{"formula": "Pt5Ge2", "sg": "C2/c", "xc": "DFT-PBEsol", "calculated band gap [eV]": 0.00}
{"formula": "Ca2Ta2O7", "sg": "Fd-3m", "xc": "r2SCAN+rVV10", "density [g/cm³]": 6.54, "energy above competing phases [meV/atom]": 16, "cohesive energy [eV/atom]": 7.09}
{"formula": "LiLa2MoO6", "sg": "P2_1/c", "xc": "r2SCANh", "remark": "the magnetic order is undecided", "largest atomic moment [μB]": 0.48, "magnetisation [T]": 0.09, "lead of parallel spins over the best other order [meV per magnetic atom]": 0.0}
{"formula": "LaScGe", "sg": "I4/mmm", "xc": "DFT-r2SCAN", "formation energy [eV/atom]": -0.83}
{"formula": "NaInS2", "sg": "Pna2_1", "xc": "an optimally tuned hybrid (PBE-based, with a spin-orbit correction)", "calculated excess of the least direct gap over the band gap, by the optimally tuned hybrid [eV]": 0.00}
{"formula": "RbIrAs", "sg": "P4/nmm", "xc": "optB86b-vdW", "formation energy [eV/atom]": -0.36}
{"formula": "InSb2Te4", "sg": "R-3m", "case": "compare: mixture", "xc": "PBEsol against the same mixture relaxed again", "energy in PBEsol above the mixture of its competing phases [meV per atom]": 9}
{"formula": "BaMg7Zn4O12", "sg": "P3m1", "xc": "r2SCANh", "calculated band gap [eV]": 3.41}
{"formula": "Zr3ZnGa3", "sg": "C2/m", "xc": "DFT-r2SCAN", "volume [Å³/atom]": 18.3}
{"formula": "CaBi16Ni7O48", "sg": "C2/m", "xc": "r2SCAN+U", "remark": "the magnetic order is undecided", "largest atomic moment [μB]": 1.69, "magnetisation [T]": 0.03, "size of the spin polarisation at Fermi level [%]": 74, "lead of parallel spins over the best other order [meV per magnetic atom]": -10}
{"formula": "Pt2Ge3", "sg": "Pnma", "case": "interstitial C", "xc": "DFT-r2SCAN", "binding energy of one added C atom [eV]": -2.89, "volume that one added C atom takes up [Å³]": 7.7, "change of the cell's net moment with one C atom added [μB]": 0.00}
{"formula": "Pd15SnB8", "sg": "Cm", "xc": "DFT-r2SCAN", "volume [Å³/atom]": 13.0}
{"formula": "Mg4Pt2AlSi", "sg": "P-6m2", "xc": "DFT-r2SCAN", "magnetic moment [μB/atom]": 0.00}
{"formula": "ZnB2Se4", "sg": "I-4", "xc": "r2SCAN+rVV10", "magnetic moment [μB/atom]": 0.00}
{"formula": "Ru2Ir3", "sg": "C2/c", "case": "(112) surface", "xc": "DFT-r2SCAN", "surface energy [J/m2]": 2.93}
{"formula": "Ti3MoNi(010) surface", "sg": "Cmcm", "xc": "DFT-r2SCAN", "remark": "on (010), nearest to Ti", "barrier to splitting adsorbed H2O in r2SCAN [eV]": 0.15, "transition-state energy for splitting H2O in r2SCAN [eV]": -0.706}
{"formula": "Magnéli phase Ti8O15", "xc": "r2SCAN+U", "calculated band gap [eV]": 0.61}
{"formula": "Ra2V3O9", "sg": "Cc", "xc": "r2SCAN+U", "largest atomic moment [μB]": 0.71, "magnetisation [T]": 0.00, "lead of parallel spins over the best other order [meV per magnetic atom]": -3}
{"formula": "Ti8O9(110) surface", "sg": "C2/m", "xc": "DFT-r2SCAN", "work function [eV]": 1.68}
{"formula": "Hf3IrN(011) surface", "sg": "Cmcm", "xc": "DFT-r2SCAN", "work function [eV]": 3.75}
{"formula": "HP3-SiS2(110) surface", "xc": "band alignment in G0W0 (on r2SCAN's bands)", "remark": "about 0.6 eV less on a face of like energy", "ionisation energy by G0W0 [eV]": 8.60}
{"formula": "CuGe2As3", "sg": "Cc", "xc": "r2SCAN+rVV10", "elongation of the equilibrium shape": 1.01, "flatness of the equilibrium shape": 1.04, "mean surface energy of the equilibrium shape [J/m²]": 0.877, "formation energy of a 5 nm particle [eV per atom]": 0.092, "sphericity of the equilibrium shape": 0.96}
{"formula": "RbSbCl6", "sg": "C2/c", "xc": "DFT-HSE06", "calculated least direct gap [eV]": 3.40}
{"formula": "ScHf4NbSi4", "sg": "P4/m", "xc": "DFT-r2SCAN", "formation energy [eV/atom]": -0.82}